First-principles data

Calculations on gaseous ReCl6 with PBE0-D3(BJ) (remark: spin-orbit coupling is treated only roughly) yield a dipole moment μ of 0.00 D, a HOMO level of -8.20 eV, a calculated E<sub>gap</sub> (HOMO-LUMO) of 2.10 eV, a zero-point vibrational energy (ZPVE) of 20.7 kJ mol⁻¹, an absolute entropy at 298 K (standard state) of 428 J/(mol K) and a strongest infrared absorption peak, harmonic wavenumber of 375 cm⁻¹.
Calculations on the isolated neutral Fe–Hg diatomic system (most stable electronic state found, plus sign indicates excess positive charge on the Hg side) with scalar-relativistic r2SCAN yield a μ(R = 0.8 Å) of -0.09 D, a μ(R = 0.9 Å) of 0.30 D, a μ(R = 1 Å) of 0.20 D, a μ(R = 1.1 Å) of 1.33 D, a μ(R = 1.2 Å) of 0.58 D and a μ(R = 1.3 Å) of -0.05 D.
With scalar-relativistic r2SCAN, we obtain for an isolated pair of neutral Co and Sn atoms (lowest electronic state found, positive if the Sn end is positive) a μ(R = 0.3 Å) of 1.79 D, a μ(R = 0.35 Å) of 0.84 D, a μ(R = 0.4 Å) of 1.77 D, a μ(R = 0.45 Å) of 2.11 D, a μ(R = 0.5 Å) of -1.05 D and a μ(R = 0.6 Å) of 0.29 D.
Calculations on an isolated pair of neutral Ti and Cu atoms (lowest electronic state found, positive if the Cu end is positive) with scalar-relativistic r2SCAN yield a μ(R = 0.5 Å) of -3.13 D, a μ(R = 0.6 Å) of -3.12 D, a μ(R = 0.7 Å) of -3.96 D, a μ(R = 0.8 Å) of -4.56 D, a μ(R = 0.9 Å) of -5.00 D and a μ(R = 1 Å) of -5.22 D.
With ωB97M-V without VV10//ωB97X-D3(BJ), we obtain for gaseous Zn(OSiMe3)2 (name: bis(trimethylsiloxo)zinc) a molecular dipole moment of 0.97 D.
Calculations on gaseous Ru(EtCp)(OH) with ωB97X-D3(BJ) yield a molecular dipole moment of 1.95 D.
Calculations on gaseous GaF3(NCMe) (name: (acetonitrile)trifluorogallium) with ωB97M-V without VV10//ωB97X-D3(BJ) yield a molecular dipole moment of 9.92 D.
Calculations on gaseous Ti(CH3O)Br3 with ωB97X-D3(BJ) yield a molecular dipole moment of 3.88 D.
With PBE0-D3(BJ), we obtain for gaseous Hf(nPr)4 a dipole moment μ of 0.17 D, a HOMO level of -6.69 eV, a calculated E<sub>gap</sub> (HOMO-LUMO) of 6.27 eV, a zero-point vibrational energy (ZPVE) of 962.8 kJ mol⁻¹, an absolute entropy at 298 K (standard state) of 645 J/(mol K) and a strongest infrared absorption peak, harmonic wavenumber of 3092 cm⁻¹.
Calculations on the isolated neutral Ne–Ga diatomic system (most stable electronic state found, plus sign indicates excess positive charge on the Ga side) with scalar-relativistic r2SCAN yield a μ(R = 0.45 Å) of 1.23 D, a μ(R = 0.5 Å) of 0.25 D, a μ(R = 0.6 Å) of 1.13 D, a μ(R = 0.7 Å) of -3.16 D, a μ(R = 0.8 Å) of -3.94 D and a μ(R = 0.9 Å) of -4.09 D.
Calculations on an isolated pair of neutral N and Ti atoms (lowest electronic state found, positive if the Ti end is positive) with scalar-relativistic r2SCAN yield a μ(R = 0.35 Å) of 1.04 D, a μ(R = 0.4 Å) of -0.12 D, a μ(R = 0.45 Å) of -1.01 D, a μ(R = 0.5 Å) of -1.62 D, a μ(R = 0.6 Å) of -2.45 D and a μ(R = 0.7 Å) of -3.34 D.
With PBE0-D3(BJ), we obtain for gaseous SnH3Ph a dipole moment μ of 0.80 D, a HOMO level of -7.38 eV, a calculated E<sub>gap</sub> (HOMO-LUMO) of 6.77 eV, a zero-point vibrational energy (ZPVE) of 290.0 kJ mol⁻¹, an absolute entropy at 298 K (standard state) of 379 J/(mol K) and a strongest infrared absorption peak, harmonic wavenumber of 1934 cm⁻¹.
Calculations on the isolated neutral Na–Pd diatomic system (most stable electronic state found, plus sign indicates excess positive charge on the Pd side) with scalar-relativistic r2SCAN yield a μ(R = 1.1 Å) of 1.88 D, a μ(R = 1.2 Å) of -1.72 D, a μ(R = 1.3 Å) of -2.81 D, a μ(R = 1.4 Å) of -3.15 D, a μ(R = 1.5 Å) of -3.24 D and a μ(R = 1.6 Å) of -3.28 D.
Calculations on gaseous W(NMe2)6 with PBE0-D3(BJ) yield a dipole moment μ of 0.00 D, a HOMO level of -5.65 eV, a calculated E<sub>gap</sub> (HOMO-LUMO) of 4.54 eV, a zero-point vibrational energy (ZPVE) of 1299.8 kJ mol⁻¹, an absolute entropy at 298 K (standard state) of 707 J/(mol K) and a strongest infrared absorption peak, harmonic wavenumber of 2971 cm⁻¹.
Calculations on the isolated neutral Mg–Cd diatomic system (most stable electronic state found, plus sign indicates excess positive charge on the Cd side) with scalar-relativistic r2SCAN yield a μ(R = 3 Å) of -0.10 D.
Calculations on an isolated pair of neutral He and Si atoms (lowest electronic state found, positive if the Si end is positive) with scalar-relativistic r2SCAN yield a μ(R = 1.2 Å) of -1.82 D, a μ(R = 1.3 Å) of -1.71 D, a μ(R = 1.4 Å) of -1.57 D, a μ(R = 1.5 Å) of -1.42 D, a μ(R = 1.6 Å) of -1.26 D and a μ(R = 1.8 Å) of -0.94 D.
With ωB97M-V without VV10//ωB97X-D3(BJ), we obtain for gaseous AlMe2(OtBu) (name: (tert-butoxo)dimethylaluminium) a molecular dipole moment of 0.88 D.
Calculations on gaseous Al2Cu2(OtBu)8 (from the crystal with space group P-1, 1 formula unit per primitive cell) with rev-vdW-DF2 (remark: the crystal's bond lengths may be wrong, to judge by measurements) yield a molecular dipole moment of 0.00 D, an average Al-O bond distance of 1.774 Å, an average Cu-O bond distance of 1.883 Å and a mean Cu-Cu bond length of 2.612 Å.
With ωB97M-V without VV10//ωB97X-D3(BJ), we obtain for gaseous Pt(MeCp)Me (name: methyl(methylcyclopentadienyl)platinum) (remark: a ground state's spin is unsure) a molecular dipole moment of 1.47 D.
Calculations on gaseous MgCl(OtBu) with PBE0-D3(BJ) yield a dipole moment μ of 1.74 D, a HOMO level of -7.43 eV, a calculated E<sub>gap</sub> (HOMO-LUMO) of 6.01 eV, a zero-point vibrational energy (ZPVE) of 332.4 kJ mol⁻¹, an absolute entropy at 298 K (standard state) of 396 J/(mol K) and a strongest infrared absorption peak, harmonic wavenumber of 1276 cm⁻¹.
Calculations on gaseous Hf(NHMe)(OMe)3 (name: trimethoxo(methylamido)hafnium) with ωB97M-V without VV10//ωB97X-D3(BJ) yield a molecular dipole moment of 0.30 D.
With scalar-relativistic r2SCAN, we obtain for an isolated pair of neutral Ti and Ru atoms (lowest electronic state found, positive if the Ru end is positive) a μ(R = 0.6 Å) of -1.97 D, a μ(R = 0.7 Å) of -1.76 D, a μ(R = 0.8 Å) of -1.81 D, a μ(R = 0.9 Å) of -2.53 D, a μ(R = 1 Å) of -3.08 D and a μ(R = 1.1 Å) of -3.17 D.
Calculations on gaseous IrH2(C2H4)Cp with ωB97X-D3(BJ) yield a molecular dipole moment of 2.05 D.
With scalar-relativistic r2SCAN, we obtain for the isolated neutral H–Cd diatomic system (most stable electronic state found, plus sign indicates excess positive charge on the Cd side) a μ(R = 1.2 Å) of -0.45 D, a μ(R = 1.3 Å) of -0.28 D, a μ(R = 1.4 Å) of -0.09 D and a μ(R = 1.5 Å) of 0.12 D.
With ωB97M-V without VV10//ωB97X-D3(BJ), we obtain for gaseous SOI2 (name: diiodooxosulfur) a molecular dipole moment of 1.64 D.
With scalar-relativistic r2SCAN, we obtain for the isolated neutral Br–Ag diatomic system (most stable electronic state found, plus sign indicates excess positive charge on the Ag side) a μ(R = 1.3 Å) of 1.83 D, a μ(R = 1.4 Å) of 2.24 D, a μ(R = 1.5 Å) of 2.58 D, a μ(R = 1.6 Å) of 2.89 D, a μ(R = 1.8 Å) of 3.45 D and a μ(R = 2 Å) of 3.99 D.
Calculations on gaseous MoO2(OSi(NH2)3)Br with ωB97X-D3(BJ) yield a molecular dipole moment of 6.37 D.
With PBE0-D3(BJ), we obtain for gaseous AuMe(py) (py: pyridine) a dipole moment μ of 6.99 D, a HOMO level of -6.17 eV, a calculated E<sub>gap</sub> (HOMO-LUMO) of 4.31 eV, a zero-point vibrational energy (ZPVE) of 333.3 kJ mol⁻¹, an absolute entropy at 298 K (standard state) of 395 J/(mol K) and a strongest infrared absorption peak, harmonic wavenumber of 3026 cm⁻¹.
With ωB97M-V without VV10//ωB97X-D3(BJ), we obtain for gaseous TaMeCl2 (name: dichloro(methyl)tantalum) (remark: a ground state's spin is unsure) a molecular dipole moment of 0.69 D.
Calculations on gaseous [Y(SiMe3)3]2 with PBE0-D3(BJ) yield a dipole moment μ of 0.22 D, a HOMO level of -5.16 eV, a calculated E<sub>gap</sub> (HOMO-LUMO) of 3.36 eV, a zero-point vibrational energy (ZPVE) of 1749.0 kJ mol⁻¹, an absolute entropy at 298 K (standard state) of 1189 J/(mol K) and a strongest infrared absorption peak, harmonic wavenumber of 845 cm⁻¹.
Calculations on gaseous TiCp2(OMe)2 with PBE0-D3(BJ) yield a dipole moment μ of 0.66 D, a HOMO level of -6.13 eV, a calculated E<sub>gap</sub> (HOMO-LUMO) of 4.96 eV, a zero-point vibrational energy (ZPVE) of 667.0 kJ mol⁻¹, an absolute entropy at 298 K (standard state) of 511 J/(mol K) and a strongest infrared absorption peak, harmonic wavenumber of 824 cm⁻¹.
With ωB97M-V without VV10//ωB97X-D3(BJ), we obtain for gaseous GaCl2(OMe) (name: dichloro(methoxo)gallium) a molecular dipole moment of 1.54 D.